First-principles data

formula	space group	case	theory	remark	result
YCu2Sn2	P4/nmm	+1% biaxial strain parallel to (001)	HSE12s	doubtful	density of states within about 0.2 eV of the Fermi level 0.258 states/eV per atom
hexagonal lithium peroxide	P63/mmc	-	DFT (r2SCAN)	-	hole mass (harmonic mean over directions) 3.133 m_e
Mg2ZrTiO6	R3	+2% biaxial strain parallel to (11-20)	DFT-PBEsol	-	calculated band gap 3.6 eV
Cd5Be3S7Te	Cm	ε_[010] = -1%, uniaxial	DFT (r2SCAN)	-	volume 22 Å³ per atom